CuPd₄Ca₂As₃ in P-4m2
functional: r2SCAN+SOC
average DOS within approximately ±0.4 eV of the Fermi level: 0.464 states/eV per atom